La2TiScO6 [P4/mmm] was studied in PBE (remark: doubtful: it includes the strain energy of another functional's geometry), where its ΔHf equals -3.20 eV per atom.